Simulation summary

DFT-LDA predicts that Ca2AgAl7 (P4mm) has a D(E) averaged from about 0.4 eV below to about 0.4 eV above EF of 0.271 states/eV per atom.
HSE06 hybrid DFT gives neutral V_Al in trigonal Ni₃Cu₂Al (#147) (calculated in a cell of 36 atoms) a D(E) averaged from about 0.4 eV below to about 0.4 eV above EF of 0.259 states/eV per atom, an electron spin polarization in an energy window around EF of -23.74 %, a net μ_spin per cell of 7.843 μB and a largest atomic spin magnetic moment of 0.937 μB.
HSE06 hybrid DFT gives neutral Sr_Ca (next to 4 Ba and 8 Ca) in triclinic Ba₄Sr₄Ca₅ (#2) (calculated in a cell of 26 atoms) a D(E) averaged from about 0.4 eV below to about 0.4 eV above EF of 1.125 states/eV per atom.
GGA-PBEsol predicts that Co_Ni in cubic MoPtNi₄ (#216) (on 1 of 16 sublattice sites) has a D(E) averaged from about 0.4 eV below to about 0.4 eV above EF of 0.992 states/eV per atom.
HSE06 hybrid DFT predicts that Cl substituting for F in KCuF3 (Pm-3m) (16.7% Cl) (remark: doubtful: the cells may differ in a second way, such as a distortion that only some of them made, so their differences needn't come from the stated change) has a D(E) averaged from about 0.4 eV below to about 0.4 eV above EF of 0.145 states/eV per atom.
HSE06 hybrid DFT predicts that neutral V_Mg in rhombohedral CaMg₂Pt₉ (#166) (calculated in a cell of 36 atoms) has a D(E) averaged from about 0.4 eV below to about 0.4 eV above EF of 0.460 states/eV per atom.
r2SCAN meta-GGA gives Mo_Ti in tetragonal Ti₂TaNbCo₁₂ (#123) (on 1 of 4 sublattice sites) a D(E) averaged from about 0.4 eV below to about 0.4 eV above EF of 0.882 states/eV per atom.
r2SCAN meta-GGA gives a neutral C interstitial in Ca2Ir3ZnGa4 (P-4m2) (30-atom cell) (remark: doubtful) a D(E) averaged from about 0.4 eV below to about 0.4 eV above EF of 0.431 states/eV per atom.
HSE06 hybrid DFT gives Nb8Co (I4/mmm) a D(E) averaged from about 0.4 eV below to about 0.4 eV above EF of 0.729 states/eV per atom.
HSE06 hybrid DFT gives a neutral V vacancy in Hf2VN3 (P-3m1) (24-atom cell) a D(E) averaged from about 0.4 eV below to about 0.4 eV above EF of 0.111 states/eV per atom, an electron spin polarization in an energy window around EF of -38.17 %, a net μ_spin per cell of 7.069 μB and a largest atomic spin magnetic moment of 2.013 μB.
r2SCAN meta-GGA predicts that Hf_Cr in cubic Cr₃Si (#223) (on 1 of 24 sublattice sites) has a D(E) averaged from about 0.4 eV below to about 0.4 eV above EF of 0.634 states/eV per atom.
r2SCAN meta-GGA predicts that neutral V_Ge (next to 2 Ge and 7 Sc) in orthorhombic Sc₃Ge₄ (#63) (calculated in a cell of 42 atoms) has a D(E) averaged from about 0.4 eV below to about 0.4 eV above EF of 0.393 states/eV per atom.